DFT results

HSE predicts that the H–Zn complex (H$_\text{i}$–Zn$_\text{Ga}$) in IGZO (InGaZnO$_{4}$) in P2/m, No. 10 (Ga and Zn ordered in rows, charge +1, spin 1/2, about C1 symmetry, nucleus: In with 6 O at 2.15 to 2.24 Å, 4.66 Å from the atom with the most spin) has a NQCC of ¹¹⁵In of 187 MHz, a η of 0.56, a Voronoi spin population of the atom of -0.001 electrons, a s-projected spin magnetization within the atom's PAW sphere of -0.001 electrons and a N$_{d}$↑ − N$_{d}$↓ in the atom's PAW sphere of 0.001 electrons.
PBE0-D3(BJ) predicts that the gas-phase reaction Hf(NMe2)4(C2H4) → Hf(NMe2)4 + C2H4 (remark: a ligand is only loosely held) has a minimum Hf-C distance to the leaving ligand in the reactant of 4.258 Å, a longest hafnium-carbon distance to the departing ligand in the reactant of 4.428 Å, a total bond order to the leaving ligand (Wiberg-Mayer analysis) of 0.00, a Q$_{Bader}$(L), L = leaving ligand, reactant geometry of 0.00 e and an electronic dissociation energy to frozen fragments of 20 kJ/mol.
rev-vdW-DF2 predicts that the reaction MoCl$_{4}$(g) + 4/3 Si$_{3}$H$_{8}$(g) → MoSi$_{2}$(s) + 2 SiCl$_{2}$(g) + 16/3 H$_{2}$(g) (remark: this method missed its lab check, putting depositions too far uphill) has a ZPE-uncorrected reaction energy (electronic energies only) of -1.95 eV, a free energy of reaction, ΔG$_{r}$, at 200 °C and a partial pressure of 1 bar for each gas of -4.74 eV, a free energy of reaction, ΔG$_{r}$, at 300 °C and a partial pressure of 1 bar for each gas of -5.25 eV and a free energy of reaction, ΔG$_{r}$, at 400 °C and a partial pressure of 1 bar for each gas of -5.77 eV.
r²SCAN predicts that NbRh$_{3}$ in P6$_{3}$/mmc, No. 194 (remark: not checked against measurements) has a product of bulk resistivity and electron mean free path for current along a, with constant mean free path of 9.89 ×10⁻¹⁶ Ω m², a c-axis ρ₀λ figure of merit in the constant-mean-free-path approximation of 8.11 ×10⁻¹⁶ Ω m² and an orientation-averaged ρ₀λ figure of merit in the constant-mean-free-path approximation of 9.22 ×10⁻¹⁶ Ω m².
r²SCAN gives hafnium-doped β-Ga$_{2}$O$_{3}$ (C2/m) at a doping level of 6.3×10²⁰ cm⁻³ (1.67% of the gallium sites) (neutral impurity under periodic boundary conditions, site surrounded by 6 O, cell held at the undoped r2SCAN lattice, without spin-orbit coupling) (remark: the same calculation in HSE06 missed its lab check) an optical (conductivity) effective mass of electrons in the a direction (undoped host, RBA, same carrier density) of 0.398 m₀, an optical (conductivity) effective mass of electrons in the b direction (undoped host, RBA, same carrier density) of 0.391 m₀ and a rigid-band electron optical mass normal to the (001) plane of the dopant-free host at the same carrier concentration of 0.382 m₀.
transition-state theory on CCSD(T)//PBE0-D3(BJ) predicts that the gas-phase reaction TiCp2Me2 + NH3 → TiCp2Me(NH2) + CH4 (remark: not checked against measurements; the barrier from the reactants' complex may be much higher) has a log10 of the pseudo-first-order rate constant in s⁻¹ at 100 Pa of co-reactant and 200 °C of -12.3, a log10 of the pseudo-first-order rate constant in s⁻¹ at 100 Pa of co-reactant and 300 °C of -9.8 and a log10 of the pseudo-first-order rate constant in s⁻¹ at 100 Pa of co-reactant and 400 °C of -8.0.
r2SCAN+rVV10 predicts that O3 adsorbed on bare cubic TaN(100), distorted (coverage 0.65 per nm², reacted: split into 3 × O (on Ta), 2 O-O bonds opened) (remark: this method missed its lab check; the thin slab distorts; the surface is metastable, as it has a lower form; other products may be lower) has an adsorption energy of the reacted state relative to the gas-phase molecule (negative if exothermic) of -15.47 eV.
transition-state theory with Eckart tunneling on ωB97M-V//ωB97X-D3(BJ) predicts that the gas-phase reaction Al(CH3CH(CH3)O)(CH3)2 + Si(OCH3)(OSiH3)3 → Al(OSi(OSiH3)3)(CH3)2 + CH3CH(CH3)OCH3 (second reactant: a molecular model of a methoxy group; surface modeled: silica) (remark: not checked against measurements) has a log10 of the ratio of reaction rate to collision rate at 100 °C in the high-pressure limit of -25.7, a log10 of the ratio of reaction rate to collision rate at 200 °C in the high-pressure limit of -22.1, a log10 of the ratio of reaction rate to collision rate at 300 °C in the high-pressure limit of -19.7 and a log10 of the ratio of reaction rate to collision rate at 400 °C in the high-pressure limit of -17.9.
optB88-vdW//r2SCAN+rVV10 gives the reaction O-H* + Hf(NMe2)4 → O-Hf(NMe2)3* + HNMe2 (Hf(NMe2)4 = tetrakis(dimethylamido)hafnium) at a full inhibitor layer of butylphosphonic acid (bound by BuPO3H2 + OH* → PC4H10O3* + H2O; 3.4 per nm²), less one molecule per cell, on amorphous TiO2 with 4.1 OH per nm² (1.46 nm² cell) (remark: not checked against measurements; an unconfirmed saddle; one patch of a glass that a learned potential made; the reference layer relaxed to a lower form) a transition-state energy referenced to the reactants at infinite separation of -0.04 eV, an activation barrier from the adsorbed state of 0.98 eV and a shift of the transition-state energy by the inhibitor, inhibited less uninhibited surface, each at its best site of 2.13 eV.
r²SCAN gives an O atom (bonded to 3 Ga; 2.59 Å from the defect) at interstitial H (charge -1; as H on metal; nearest metals In at 1.8 Å, Ga at 2.1 Å, Ga at 3.1 Å, Ga at 3.4 Å and Ga at 3.7 Å) in amorphous In-Ga oxide (In:Ga = 1:2) (remark: such values missed their lab check; a learned potential made the glass; usually not the lowest form at this charge) a NQCC C_Q for ¹⁷O of 5.19 MHz and a quadrupole asymmetry parameter η of 0.23.
one-shot HSE06 on r2SCAN+rVV10 orbitals and geometries gives a free-standing ZrO$_{2}$ slab (parent phase: monoclinic P21/c, orientation: (010), cation layers: 6) (H$_{2}$O coverage of 4 per 27 Å² on each side) (remark: not checked against measurements; some molecules are loosely bound and turn easily; sensitive to the arrangement of H) an ionisation potential shift relative to the clean slab (measured from the bulk valence band maximum, averaged over the two faces) of -1.22 eV.
ωB97X-D3(BJ) gives a ligand-exchange intermediate for ZrF$_{4}$(g) + AlH(CH$_{3}$)$_{2}$(g) → ZrHF$_{3}$(g) + Al(CH$_{3}$)$_{2}$F(g) (singlet state, after bond formation but before bond cleavage) a Zr–F distance (bond broken in the reaction) of 2.13 Å, a Zr-F MBO (bond broken on reaction) of 0.40, an Al–H distance (bond broken in the reaction) of 1.74 Å, an Al-H MBO (bond broken on reaction) of 0.42, a distance between the Zr and H atoms that become bonded in the reaction of 2.00 Å and a Zr-H Mayer bond order (bond formed by the reaction) of 0.52.
HSE06 on r2SCAN geometries gives an O atom (bonded to 2 Ga and 1 Zn at 1.79 to 2.02 Å) in amorphous 2:2:1 indium-gallium-zinc oxide (pristine, quenched model 7) (remark: such values missed their lab check; a learned potential made the glass) a NQCC C_Q for ¹⁷O of 5.48 MHz.
DD-PBE0 on r2SCAN geometries predicts that an interstitial Ga in organosilicate glass (SiCOH), CH3/Si = 1/3 (charge q = +1, average of all cells) (remark: not checked against measurements; the glass is a bond-switching model) has an E$_{m}$ (10 Å, from lowest-energy site) of 0.49 eV.
HSE06 (partly with r2SCAN force constants) + T-matrix and Boltzmann transport predicts that an interstitial Mg atom (Mg$_\text{i}$) in cubic diamond (carbon) (q = +2, without phonon-carrier scattering) (remark: the same calculation in r2SCAN missed its lab check on dopants that give free carriers; from a small supercell, whose images affect the defect strongly) has a critical defect density n$_{c}$ for a 10% loss of lattice thermal conductivity (LTC) at room temperature of 1.3e+18 cm^-3 and a critical defect density n$_{c}$ for a 50% loss of lattice thermal conductivity (LTC) at room temperature of 1.8e+19 cm^-3.
DD-PBE0 on HSE06 geometries predicts that an interstitial As atom (As$_\text{i}$) in silicon (Si) (charge 0, spin 1/2, about Cs symmetry, nucleus: Si with 1 As at 2.27 Å and 3 Si at 2.28 to 2.37 Å, 2.27 Å from the atom with the most spin) has a Voronoi spin population of the atom of 0.064 electrons.
rev-vdW-DF2 on r2SCAN+rVV10 geometries gives single Cu atom on unsupported 1H-phase WS$_{2}$ monolayer with one W atom removed (remark: not checked against measurements; leaving the opening costs more) a penetration barrier through the sheet from the landing site of 0.07 eV.
ωB97X-D3(BJ) gives the transition state of the gas-phase ligand exchange MoO2F2 + SiH3N(CH3)2 → MoO2(N(CH3)2)F + SiH3F (singlet-state reaction) an interatomic distance R(Mo-F) of the cleaving bond of 2.20 Å, a MBO(Mo–F) for the breaking bond of 0.28, an interatomic distance R(Si-N) of the cleaving bond of 2.01 Å, a MBO(Si–N) for the breaking bond of 0.59, a r(Mo–N) for the bond being formed of 2.07 Å and a Mayer's bond order for the nascent molybdenum-nitrogen bond of 0.67.
ωB97M-V/SMD//B3LYP-D4 predicts that the attack of OH⁻ on Si(CH$_{2}$SiH$_{3}$)$_{2}$F-CH$_{2}$SiH$_{3}$ (a cluster representing SiC or SiCO) with Si–C cleavage in water (3 extra explicit H2O, [etchant] = 1 M, associative pathway) (remark: this method missed its lab check; the change with temperature is unreliable) has a ΔG‡ at 80 °C (maximum rise in G from the reactants or any prior minimum) of 113.1 kJ/mol and a log10 k (Eyring, per bond, k in s⁻¹, 80 °C, 1 M etchant) of -3.9.
r²SCAN gives a Si monovacancy in the vicinity of the Si$_{0.75}$Ge$_{0.25}$(001)/SiO$_{2}$ interface with Si$_{0.75}$Ge$_{0.25}$ biaxially strained to the Si lattice parameter (8.9 Å into the Si0.75Ge0.25 from interface 2, at a site bonded to 1 Ge + 3 Si, Fermi level at the VBM of Si0.75Ge0.25, against Si) (remark: one site in one model; not checked against measurements) a formation energy for a defect charge of +2 of 4.29 eV and a formation energy for a defect charge of 0 of 3.68 eV.
ωB97X-D3(BJ) predicts that the gas-phase reaction MoO2Br2 + SiF(OH)(OSiH3)2 → MoO2(OSiF(OSiH3)2)Br + HBr (second reactant: a molecular model of a silanol beside a fluoride; surface modeled: silica) has a S(TS) − S(separated reactants) at 298 K and 1 bar on the singlet spin surface of -225.0 J/(mol K) and a ΔZPE‡ (singlet, relative to separated reactants) of -6.8 kJ/mol.
RPBE//r2SCAN+rVV10 predicts that the etch step (*Ge)2(*GeH)GeH + H2O(g) → (*Ge)2(*GeH)Ge(OH) + H2(g) (H2O replacing H) on Ge(100)-2×1 with the dangling bond of every dimer atom saturated by one H (A$_{cell}$ = 1.28 nm²) (remark: r2SCAN+rVV10 missed its lab check on barriers) has an activation energy from the adsorbed state of 1.77 eV, a ΔE‡ measured from the separated reactants of 1.85 eV, a transition-state energy relative to the adsorbed products of 1.72 eV and an effective barrier (largest energy rise from an earlier to a later state along the pathway, including desorption) of 1.85 eV.
ωB97M-V/SMD//B3LYP-D4 gives the aqueous cleavage of the Si-Si bond of SiH3-SiH3 (a cluster model of silicon) by HO2⁻ (keeping its O-O bond) (3 further explicit waters, etchant at 1 mol/L, associative path) (remark: this method missed its lab check) a ΔG‡ at 25 °C (maximum rise in G from the reactants or any prior minimum) of 59.1 kJ/mol, a log10 k (Eyring, per bond, k in s⁻¹, 25 °C, 1 M etchant) of 2.4 and a common logarithm of the per-bond second-order rate constant k$_{2}$ in L mol⁻¹ s⁻¹ (Eyring theory, 25 °C, infinite dilution) of 2.4.
CCSD(T)//ωB97X-D3(BJ) predicts that gaseous Zn(allyl) (name: (allyl)zinc) (remark: not checked against measurements) has a first vertical ionization energy of 7.02 eV, an adiabatic ionisation energy of 6.96 eV, a vertical electron affinity of 1.08 eV, an EA_ad of 1.19 eV and an anion vertical electron detachment energy (VEDE) of 1.29 eV.
GGA-PBEsol predicts that adsorbed F* on the (0001) facet of ruthenium (Ru) in P6$_{3}$/mmc, No. 194 (F coordinated to 2 terrace Ru and 1 step-base Ru in an fcc site at the A step (close-packed, square microfacet) of the unreconstructed stepped (01-19) surface, 10.5 Å mean terrace width, A/B steps alternating, 1 F every 8.1 Å along the step) has a Δz above the unrelaxed step-edge atoms of -0.52 Å, a lateral position relative to the bulk-terminated step edge (lower-terrace side positive) of 3.24 Å and a d$_{min}$(F-Ru) of 2.22 Å.
ωB97M-V//ωB97X-D3(BJ) predicts that the gas-phase dissociative ionization e⁻ + SiMe2Et → SiMe2⁺ + C2H5 + 2 e⁻ (remark: not checked against measurements) has a thermodynamic threshold energy at 0 K of 10.13 eV.
harmonic transition-state theory on optB88-vdW//rev-vdW-DF2 gives the dissociation of SiCl$_{3}$N(C(CH$_{3}$)(NCH$_{3}$))(CH$_{3}$)* into SiCl$_{2}$N(C(CH$_{3}$)(NCH$_{3}$))(CH$_{3}$)* and Cl* on Si-terminated NiSi$_{2}$(111) (remark: the same calculation in rev-vdW-DF2 missed its lab check on barriers; a lower, chelated state may have been missed; the saddle is mainly another motion than the bond's breaking) a log10(k$_{f}$/s⁻¹) at 200 °C of 9.3, a log10(k$_{f}$/s⁻¹) at 300 °C of 9.8 and a log10(k$_{f}$/s⁻¹) at 400 °C of 10.2.
GGA-PBEsol predicts that charge-compensated Y/Ga co-doped polar orthorhombic Hf$_{0.5}$Zr$_{0.5}$O$_{2}$ (Pca2_1) with Y on 3.12% and Ga on 3.12% of cation sites and vacancies on 1.56% of O sites (zero external stress, single Hf$_{15}$Zr$_{15}$YGaO$_{63}$ SQS cell, concerted ferroelectric switching by O migration across the cation layers via Pbcm) (remark: the same calculation in r2SCAN+rVV10 missed its lab check; real films switch at far lower fields) has a theoretical intrinsic coercivity from the steepest slope of the polarization-reversal path, forward of 15.5 MV/cm and an intrinsic coercive field from max. dE/dP along the path, backward switching of 15.4 MV/cm.
r2SCAN-D4//ωB97X-D3(BJ) gives the electron-attachment-induced fragmentation of vapor-phase GeHF$_{2}$Cl into GeHFCl⁻ and neutral F (remark: not checked against measurements) a thermodynamic threshold energy at 0 K of 2.56 eV.
transition-state theory on ωB97M-V//r2SCAN+rVV10 gives (cyclopentadienyl)tris(dimethylamido)hafnium adsorbed on a full inhibitor layer of 1,2,4-triazole (bound by triazole + OH* → C2H2N3* + H2O; 3.4 per nm²), less one molecule per cell, on amorphous SiO2 with 4.1 OH per nm² (1.45 nm² cell, gas at 10 Pa) (remark: not checked against measurements; one patch of a glass that a learned potential made; the slab has a lower form; with estimated vibrations) a log10 of the equilibrium site occupancy (fraction of sites) by the intact molecule at 250 °C, neglecting reactions of -6.1.
r²SCAN predicts that Cl at the Σ9 (221)[1-10] symmetric tilt grain boundary in bcc Mo (one solute atom per 0.89 nm²) (remark: not checked against measurements) has a segregation energy to the free surface, referenced to a substitutional solute in bulk Mo, most favourable site on either fracture surface (negative favours segregation) of -6.63 eV.
r²SCAN predicts that h-BN-like AlN with 8.33% Lu substitution on the cation sublattice, layers constrained to be planar (on a wurtzite-phase (0001) template at -1% epitaxial strain, single quasirandom Al$_{44}$Lu$_{4}$N$_{48}$ supercell) (remark: not checked against measurements) has a cell length a of 3.129 Å and a cell length c of 4.558 Å.